First-principles data

Q: What does DFT (r2SCAN) give for Al-substituting W at the [001] symmetric tilt Σ5 (210) grain boundary in CsCl-type NiAl (substituting for Al 2.1 Å from the boundary plane, one solute atom per 0.73 nm²) (remark: not checked against measurements)?
A: The solute segregation energy, referenced to a substitutional site in bulk NiAl (negative values favour segregation) is -0.31 eV.